Calculated properties

crystal, case, theory, remark, result
zinc blende Ge₀.₅Si₀.₅, "cerium at the silicon position (Ce_Si), with the pure elements as reservoirs", HSE06, a hybrid suits this metal reservoir poorly; not checked against measurements, formation energy with Fermi level in mid gap 1.32 eV; most stable charge with Fermi level in mid gap -1 e; formation energy with Fermi level at valence band top (charge -1) 1.86 eV
"aqueous conversion of [YCl(OH)(H2O)6]⁺ (dodecahedral, singlet) to [YCl(OH)(H2O)5]⁺ (pentagonal bipyramidal, singlet)", balanced by liquid water, LC-ωPBE-D3(BJ)/SMD//B3LYP-D4 with no outer waters, not checked against measurements, standard Gibbs energy change at 25 °C -1.4 kJ/mol
gaseous RuI3⁻, "quintet, anion of: ruthenium triiodide", ωB97X-D3(BJ), -, Hirshfeld charge on the Ru atom 0.18 e; Hirshfeld charge on each I atom -0.39 e; Hirshfeld spin population on the Ru atom 3.16; Hirshfeld spin population on each I atom 0.28
reaction of Co(tmeda)Cl₂* with AlI₂* to form Co(tmeda)Cl* and AlClI₂* on Al/Co-terminated CoAl(110), tmeda: tetramethylethylenediamine, harmonic transition-state theory on r²SCAN+rVV10//rev-vdW-DF2, "the same calculation in rev-vdW-DF2 missed its lab check on barriers; the energy of spin polarization is rev-vdW-DF2's; a bond is so stretched that an adsorbate may be little more than its pieces; may be too high, as its change with spin is borrowed; the barrier may be far too high, as the path may not begin at the reactant's lowest pose; the slab's lower magnetic state isn't used; further bonds break past the saddle", "log10 of the forward rate constant in s⁻¹ (200 °C, per site at unit coverages) 2.2; log10 of the forward rate constant in s⁻¹ (300 °C, per site at unit coverages) 3.9; log10 of the forward rate constant in s⁻¹ (400 °C, per site at unit coverages) 5.2"